Calculated properties

Within HSE06, V_O near the m-ZrO$_2$(001)/a-SiO$_2$ interface (0.6 Å into the amorphous SiO2 from interface 2, at a site bonded to 1 Si + 1 Zr) (remark: one site in one model; a metastable level; this method missed its lab check) is found to have a trap energy above the monoclinic ZrO$_2$ valence band, +1/0 transition of 3.22 eV, an energy of the monoclinic ZrO$_2$ CBM above the (+1/0) defect transition level of 1.99 eV, a defect level (+1/0) above E$_V$ of a-SiO$_2$ of 3.84 eV and a CTL (+1/0) depth below the a-SiO$_2$ CBM of 3.63 eV.